Simulation summary

B on Si's site next to C on Si's site in 4H-SiC in P63mc (4H polytype, charge 0, spin 1/2, on the quasi-cubic site of Si and the quasi-cubic site of Si, about C1 symmetry, nucleus: Si with 4 C at 1.86 to 1.92 Å, 1.92 Å from the atom with the most spin) was studied in r²SCAN on HSE06 geometries (remark: the isotropic part lacks core polarization), where its isotropic ²⁹Si hyperfine coupling a equals 30.8 MHz and its axial ²⁹Si hyperfine coupling b (A∥ = a + 2b) equals 1.45 MHz.